First-principles data

formula, space group, theory, result
Li12Mo5O17, P-1, r²SCAN+U, bulk elastic modulus 103 GPa
FeCu, Cmme, r2SCAN meta-GGA, atomic volume 12 Å³ per atom
C15H10N2O2S, Cc, r²SCAN+rVV10, m*_DOS (electrons) 14 m0; Nc at room temperature 1.3e+21 cm^-3; energy difference between the first and second conduction bands 0.00 eV; hole effective mass 24 m0; hole DOS effective mass 11 m0; effective DOS Nv (T = 300 K) 9.2e+20 cm^-3
MnH2I2, C2/m, r²SCAN+U+rVV10, average QTAIM atomic volume of Mn 13.5 Å³; average QTAIM atomic volume of H 9.9 Å³; average QTAIM atomic volume of I 45.2 Å³
Mn2Pd9Sb, P4/mmm, r2SCAN meta-GGA, formation energy -0.4 eV/atom
BaCaVO(PO4)2, P21/c, r²SCAN+U, mh* along b 13 m0; hole effective mass mh* at 5° from the (100) normal 30 m0
Y7Ge3N2, Cmmm, r2SCAN meta-GGA, real part of the dielectric function at 633 nm 4.1; imaginary permittivity ε″ at 633 nm 11
TiNbPt14, P4/mmm, r2SCAN meta-GGA, worst-axis resistivity scaling figure of merit ρ0 × λ 12.9 ×10⁻¹⁶ Ω m²
Ca3P2F, C2/c, r2SCAN meta-GGA, Pugh's ratio B/G 1.82; speed of sound (longitudinal) 5.61 km s⁻¹; shear-wave speed cs 3.16 km s⁻¹; Debye velocity 3.51 km s⁻¹; Debye temperature 372 K; theoretical minimum κL 0.84 W m⁻¹ K⁻¹
BaSrAl4, Imm2, r2SCAN meta-GGA, magnitude of e²qQ/h at the Sr site 28.2 MHz; highest ν_NQR(Sr) 4.64 MHz
KAgSn2I6, R3, r²SCAN+rVV10, calculated lowest direct bandgap including spin-orbit interaction 1.39 eV
Rb2LiPuCl6, Fm-3m, r²SCAN+rVV10, formation energy -2.4 eV/atom
Mg2Ni6N, Fm-3m, r2SCAN meta-GGA, local magnetic moment on Ni 0.14 μ_B; local magnetic moment on N 0.05 μ_B
La2Ga3Si, Pmm2, r2SCAN meta-GGA, silicon electric field gradient (Vzz) -2.13 ×10²¹ V/m²; asymmetry parameter η of the Si EFG tensor 0.34
Hf3Ga2Sb, Pbcm, r2SCAN meta-GGA, worst-axis resistivity scaling figure of merit ρ0 × λ 50.0 ×10⁻¹⁶ Ω m²
Ca2Rh4Ga3Sn, P-4m2, r2SCAN meta-GGA, C11 147 GPa; C12 79.5 GPa; C13 100 GPa; C33 144 GPa; C44 21.2 GPa; C66 37.9 GPa